DFT results

Crystal & Case & Functional & Li–Ge nearest-neighbour bond length for charge -2 [Å] & Displacement of Li from the lattice site in charge state -2 [Å] \\
\hline
zinc blende Ge0.5Si0.5 & Li_Si & DD-RSH-CAM & 2.31 & 0.26 \\